compound, system, theory, Al-F distance (bond that the reaction breaks) [Å], Al-F Mayer bond order (bond that the reaction breaks), Si-H distance (bond that the reaction breaks) [Å], Si-H Mayer bond order (bond that the reaction breaks), Al-H distance (bond that the reaction forms) [Å], Al-H Mayer bond order (bond that the reaction forms)
complex of AlH₃ with SiH₃F formed when AlH₂F and SiH₄ exchange ligands in the gas phase, spin-zero state, ωB97X-D3(BJ), 2.03, 0.30, 2.78, 0.06, 1.61, 0.89